Compound	Space group	System	Method	low-frequency dielectric constant	measured
ScInAl2Se6	R3	-	GGA-PBEsol	22.6	-
rutile-type CaBr2	P42/mnm	+2% uniaxial strain along [110], other dimensions held	GGA-PBEsol	7.8	-
tetragonal BaC2	I4/mmm	-	GGA-PBEsol	11.8	-
CsKClI	R3m	-	GGA-PBE	6.3	-
layered hexagonal aluminum nitride	-	biaxially strained by -1.5% in the (10-10) plane	r²SCAN	14.5	unstrained AlN (P63mc): static permittivity 8.8 (298 K)
ordered Sn0.25Si0.75C	No. 156	biaxially strained by -1.5% in the (0001) plane	GGA-PBEsol	11.3	-
Ga1 In1 O6 Sc2	No. 146	+3% uniaxial deformation along [1-100], cell otherwise fixed	r²SCAN	18.4	-
lanthanum lutetium oxide (LaLuO3)	No. 156	-	LDA	20.0	LaLuO3 (perovskite, Pnma): static permittivity 22 (single crystal)